HSE06 gives As on Si's site next to vanadium (V, which isn't a vacancy) on Si's site in 4H-SiC (space group P63mc) (4H polytype, charge +1, spin 1/2, on the hexagonal site of Si and the quasi-cubic site of Si, about Cs symmetry, nucleus: V with 4 C at 1.94 to 2.02 Å, part of the defect and with the most spin) (remark: transition-metal guests' couplings missed their lab check; the orbital term is left out, and may be large) an isotropic ⁵¹V hyperfine coupling a of -65.8 MHz and an axial ⁵¹V hyperfine coupling b (A∥ = a + 2b) of 86.6 MHz.